Calculations on In2AsSb (Pmm2) with r2SCAN yield an energy of formation of -0.29 eV/atom.
With r2SCAN, we obtain for NaCoTi2O6 (P4mm) a largest spin moment on one atom of 1.770 μB.